crystal & symmetry & theory & formation energy [eV atom⁻¹] \\
\hline
Mg$_{12}$ZnGa$_{3}$ & P4/mmm & r2SCAN meta-GGA & -0.1 \\
HfAu3Al & Pm-3m & r2SCAN meta-GGA & -0.5 \\
NbNiGe & I4/mmm & r2SCAN meta-GGA & -0.5 \\
Sr$_{3}$PbBr$_{8}$ & C222 & r2SCAN+rVV10 & -2.0 \\